crystal & system & theory & remark & result \\
\hline
amorphous In-Ga-O with In:Ga = 1:5 & Ga atom (bonded to 5 O; 3.21 Å from the defect) at interstitial H (charge -1; as a hydroxyl; nearest metals Ga at 2.3 Å, Ga at 2.4 Å, In at 2.6 Å, Ga at 2.8 Å and Ga at 3.0 Å) & LAK on r2SCAN geometries & such values missed their lab check; a learned potential made the glass; metals trap two of the electrons, and in HSE06 such forms are almost never as stable as charge +1; the sign means little, as η is near 1 & quadrupole coupling C_Q of ⁷¹Ga -13.9 MHz \\
a-InGaZnO4 (cooling rate 270 K/ps) & Ga atom (neighbours O at 1.81, 1.85 and 1.99 Å; H at 1.55 Å; nearest metal Zn at 2.70 Å; 1.55 Å from the defect) at interstitial H (charge -1; as H on metal; nearest metals Ga at 1.6 Å, Zn at 3.0 Å, In at 3.0 Å, Zn at 3.1 Å and Ga at 3.2 Å) & HSE06 ΔSCF on r2SCAN geometries & not checked against measurements; a learned potential made the glass; usually not the lowest form at this charge; includes a lasting rearrangement of the glass; without the cell's charged background, about 0.2 eV higher per unit of positive charge & core-level Ga 2p binding-energy shift (relative to its element's mean in the defect-free film) -0.26 eV \\
bare Pnma-NiSi(010) (shortest cell edge along b) & surface Ni atom (bonded to H and 5 Si, and to Si of the adsorbate; 0.2 Å above the adsorbate-free surface's top heavy atom) beside intact adsorbed SiH4, adsorbed at a surface density of 0.89 × 10¹⁴ per cm² & r2SCAN+rVV10 & the thin slab distorts; the surface is metastable, as it has a lower form; at best metastable, as a reacted form is lower & bond length Ni-H 1.58 Å; shortest bond length Ni-Si 2.38 Å; longest bond length Ni-Si 2.71 Å; bond length Ni-Si (to the adsorbate) 2.32 Å \\
clean amorphous HfO2 surface & ligand transfer O* + PCl3 → O-PCl2* + Cl*, which hands Cl to a top Hf atom (originally bonded to 5 O), 1.19 nm² surface cell & r2SCAN+rVV10 & not checked against measurements; one patch of a glass that a learned potential made & reaction energy (from the separated reactants to the product) -2.97 eV; reaction energy (from the separated reactants to the product, at the best site found) -3.57 eV \\
amorphous SiO2 with 4.1 OH per 100 Å² of surface & trimethoxy(propyl)silane adsorbed, 1.45 nm² supercell & ωB97M-V//r2SCAN+rVV10 & not checked against measurements; one patch of a glass that a learned potential made; the slab has a lower form & molecular adsorption energy (negative if bound) -1.47 eV \\
β-Si3N4 & silver on the silicon site, in the q = -3 charge state & DFT (r2SCAN) & such values missed their lab check & initial-state N 1s binding-energy shift from the perfect crystal (mean over 2 atoms 2.1 Å from the defect's centre, the lower in value of 2 sorts there) -3.27 eV; initial-state N 1s binding-energy shift from the perfect crystal (one atom 2.1 Å from the defect's centre, the higher in value of 2 sorts there) -3.21 eV; initial-state N 1s binding-energy shift from the perfect crystal (one atom 2.2 Å from the defect's centre) -3.37 eV; initial-state N 1s binding-energy shift from the perfect crystal (one atom 3.1 Å from the defect's centre) -1.36 eV; initial-state N 1s binding-energy shift from the perfect crystal (one atom 3.2 Å from the defect's centre) -1.48 eV; initial-state N 1s binding-energy shift from the perfect crystal (one atom 3.4 Å from the defect's centre) -1.37 eV \\
thermal ALD of Ru on Ru(0001) from RuOF4, then B2H6 & doses: 10 Pa for 2 s then 100 Pa for 10 s, with 5 s purges & a mean-field microkinetic model on rev-vdW-DF2 (worse than guessing on published processes) & this model missed its lab check; no growth of Ru, with solid B6O favoured; that may be false, as this functional puts deposition too far uphill & net Ru growth per cycle (300 °C) 0.00 atoms/nm² \\
CH3NH(ads) → CH3N(ads) + H(ads) on CoSi(100) with mixed Co/Si termination & - & r2SCAN+rVV10//rev-vdW-DF2 & not checked against measurements; the slab's lower magnetic state isn't used & reaction energy (each species adsorbed separately) 0.56 eV \\
dangling bond on a silicon atom with two Si and one O nearest neighbors, in the vicinity of the interface of the Si(001)/SiO2/HfO2 stack & 0.5 Å into the Si from interface 4, the lower (001) face of Si against SiO2, total charge 0, reaction: Si-H + HCl → Si-Cl + H2 & r2SCAN+rVV10 & one path at one site in one model; not checked against measurements & energy of the initial state relative to the neutral passivated site alone and HCl in the gas -0.71 eV; energy of the transition state relative to the neutral passivated site alone and HCl in the gas 0.21 eV; energy of the final state relative to the neutral passivated site alone and HCl in the gas -1.01 eV; reaction energy from separated reactants to separated products -1.08 eV \\
amorphous In-Zn-O with In:Zn = 2:1 & In atom (neighbours O at 2.10, 2.12, 2.12 and 2.18 Å; H at 1.75 Å; nearest metal In at 3.22 Å; 1.75 Å from the defect) at interstitial H (charge -1; as H on metal; nearest metals In at 1.8 Å, In at 1.9 Å, Zn at 2.9 Å, In at 3.0 Å and Zn at 3.4 Å) & DFT (r2SCAN) & such values missed their lab check, which had only other elements; a learned potential made the glass; usually not the lowest form at this charge; the sign means little, as η is near 1 & quadrupole coupling C_Q of ¹¹⁵In -273 MHz; field-gradient asymmetry η 0.95 \\
amorphous Al2O3 with 7.2 OH per 100 Å² of surface & reaction O-H* + Ru(tmm)(CO)3 → O-Ru(CO)3(tmm·H)* (Ru(tmm)(CO)3 = tricarbonyl(trimethylenemethane)ruthenium) at a full inhibitor layer of aniline (bound by aniline + OH* → C6H6N* + H2O; 4.5 per nm²), less one molecule per cell,, supercell area 1.11 nm², p_gas = 10 Pa & transition-state theory on HSE06-D3(BJ)//r2SCAN+rVV10 & not checked against measurements; a surface atom is drawn up, over an unknown barrier; from a constrained structure, not a true saddle; one patch of a glass that a learned potential made; the slab has a lower form; with estimated vibrations & log10 of the rate constant of the reaction from the adsorbed state in s⁻¹ (250 °C) -25.2 \\
formation of the In(SH)⁺/SH⁻ ion pair in electron collisions with free In(SH)2 molecules & - & r2SCAN-D4//ωB97X-D3(BJ) & not checked against measurements & thermochemical threshold energy at 0 K 7.80 eV \\
F-terminated β-Ga2O3(010) (11.6 F/nm²) & reaction Ga* + 3 F* + 2 Al(CH3)3(g) → Ga vacancy + GaF(CH3)2(g) + 2 AlF(CH3)2(g) at a top Ga atom (originally bonded to 3 F and 2 O), 1.37 nm² surface cell & r2SCAN+rVV10 & this method missed its lab check on which materials etch; the surface is metastable, as it has a lower form & overall reaction energy per atom removed 2.26 eV \\
the reaction Rh(MeCp)(chd)* → Rh(MeCp)* + chd* on Rh(211) & chd: 1,3-cyclohexadiene & rev-vdW-DF2 & this method missed its lab check; DFT didn't follow the whole path & activation barrier from the adsorbed reactant 0.10 eV; energy of the transition state relative to the gas-phase reactant -3.06 eV \\
isolated neutral Tc–Te atom pair & collision: head-on, energy: CM frame, electronic state: lowest found & scalar-relativistic Hartree-Fock & not checked against measurements & distance of closest approach (at 1 eV) 2.121 Å; distance of closest approach (at 3 eV) 2.013 Å; distance of closest approach (at 10 eV) 1.800 Å; distance of closest approach (at 30 eV) 1.551 Å; distance of closest approach (at 100 eV) 1.246 Å; distance of closest approach (at 300 eV) 0.971 Å \\
gaseous Cu(acac)(OH2) & name: (acetylacetonato)(aqua)copper & binary-encounter-Bethe (BEB) theory on Hartree-Fock orbitals with an ωB97M-V threshold & not checked against measurements; its ionization threshold is unsure; Hartree-Fock's electronic state may differ from DFT's & total electron-impact ionization cross section at 50 eV 16.8 Å²; total electron-impact ionization cross section at 70 eV 18.7 Å²; total electron-impact ionization cross section at 100 eV 19.1 Å²; total electron-impact ionization cross section at 200 eV 16.5 Å²; total electron-impact ionization cross section at 500 eV 10.6 Å²; total electron-impact ionization cross section at 1000 eV 6.71 Å² \\
the aqueous oxidation of the Ga-As bond of Ga(OH)2(H2O)-AsH2 (a cluster model of GaAs) by H2O2 & 4 further explicit waters, etchant at 1 mol/L, multistep oxidation & r2SCAN-D4/SMD//B3LYP-D4 & this method missed its lab check; includes the metal's uptake of water; the metal may hold too few waters & Gibbs energy of the reactant complex relative to the separated reactants (25 °C) -16.1 kJ/mol; Gibbs energy of the first transition state relative to the separated reactants (As-O forms, O-O breaks and 2 H transfers, 25 °C) 41.6 kJ/mol; Gibbs energy of the first intermediate relative to the separated reactants (with the bond whole and no new group other than water on the metal after the oxidant has split, 25 °C) -259.8 kJ/mol; Gibbs energy of the second transition state relative to the separated reactants (2 H transfers, 25 °C) -263.0 kJ/mol; Gibbs energy of the second intermediate relative to the separated reactants (with the bond whole and no new group other than water on the metal after the oxidant has split, 25 °C) -279.9 kJ/mol; Gibbs energy of the third transition state relative to the separated reactants (Ga-O forms and Ga-As breaks, 25 °C) -267.9 kJ/mol \\
an isolated pair of neutral Cu and Xe atoms & lowest electronic state found & scalar-relativistic r2SCAN & - & highest occupied orbital energy (2.2 Å apart) -3.91 eV; highest occupied orbital energy (2.4 Å apart) -4.11 eV; highest occupied orbital energy (2.6 Å apart) -4.32 eV \\
(2×1) Si(001) with H termination everywhere else & band of the Si-Cl stretch of Cl bonded to Si (mixed with the motion of the slab's own bonds; one mode per cell) at the reacting site before the step Cl* + H* → HCl(g) (with one atom from each of two neighbouring top atoms that aren't dimerised (SiH-Cl and SiH-H); each site atom also has an outer H), cell area 2.4 nm² & rev-vdW-DF2 & - & harmonic wavenumber 510 cm-1 \\
gaseous TeBr4 & name: tellurium tetrabromide & binary-encounter-Bethe (BEB) theory on Hartree-Fock orbitals with an ωB97M-V threshold & not checked against measurements & total electron-impact ionization cross section at 70 eV 19.7 Å²; total electron-impact ionization cross section at 100 eV 18.3 Å²; total electron-impact ionization cross section at 200 eV 13.6 Å²; total electron-impact ionization cross section at 500 eV 7.59 Å²; total electron-impact ionization cross section at 1000 eV 4.50 Å² \\
dissociation of adsorbed NbCl5 into NbCl4* and Cl* on Si-terminated NbSi2(10-12) & - & r2SCAN+rVV10//rev-vdW-DF2 & this method puts whole depositions too far uphill & reaction energy (each species adsorbed separately) -0.74 eV \\
amorphous Ga-Zn-O with Ga:Zn = 1:1 & O atom (bonded to 2 Ga and 1 Zn; 2.51 Å from the defect) at an O vacancy (charge 0; the missing O was bonded to 2 Ga and 2 Zn; nearest metals Ga at 1.4 Å, Ga at 1.6 Å, Zn at 2.3 Å, Zn at 2.8 Å and Zn at 2.9 Å) & DFT (r2SCAN) & such values missed their lab check; a learned potential made the glass & quadrupole coupling C_Q of ¹⁷O 5.29 MHz; field-gradient asymmetry η 0.57 \\
reaction 2 Ir(acac)(CO)2(g) + 11 AlH3(N(CH3)3)(g) → Ir2Al9(s) + 2 AlH2(acac)(g) + 11 N(CH3)3(g) + 4 CO(g) + 29/2 H2(g) & acac: acetylacetonate & rev-vdW-DF2 & this method missed its lab check, putting depositions too far uphill & electronic reaction energy -5.51 eV; reaction free energy with each gas at 1 bar (200 °C) -17.30 eV; reaction free energy with each gas at 1 bar (300 °C) -19.55 eV; reaction free energy with each gas at 1 bar (400 °C) -21.82 eV \\
the aqueous cleavage of the Si-N bond of Si(OH)2-NH in the ring Si(OH)2NH(SiH2NH)2 (a cluster model of silicon nitride) by water (helped by H3PO4) & 3 further explicit waters, etchant at 1 mol/L, associative path & ωB97M-V/SMD//B3LYP-D4 & this method missed its lab check; in ωB97M-V/SMD it lies below a neighboring minimum, so is no barrier from that side & Gibbs energy of the second transition state relative to the separated reactants (H transfer, 25 °C) 16.7 kJ/mol \\